Within PBE0-D3(BJ), the gas-phase reaction MgCl(NEtMe) → MgCl + NEtMe is found to have a Mg-N distance to the leaving ligand in the reactant of 1.890 Å, a total Wiberg-Mayer bond order to the leaving ligand of 0.39, a relaxed force constant of the bond that breaks of 268 N/m, a Bader charge on the leaving ligand in the reactant of -0.82 e and an electronic dissociation energy to unrelaxed fragments of 277 kJ/mol.